Calculated properties

Formula	Space group	Method	Remark	ΔH_mix relative to Zr3NbTi4Si8 (Pmm2) and Hf3NbTi4Si8 (Pmm2) [meV per atom]
HfZr2NbTi4Si8	#25	LDA (VWN)	doubtful: it includes the strain energy of another functional's geometry	1.124